Simulation summary

1. AuThN in P4/nmm, #129: r2SCAN net magnetic moment μ 0.00 μB per atom